First-principles data

compound & space group & functional & real permittivity ε′ at 633 nm & imaginary part of the relative permittivity at 633 nm \\
\hline
La2Pd4GaAl & P-3m1 & r2SCAN & -2.4 & 9.2 \\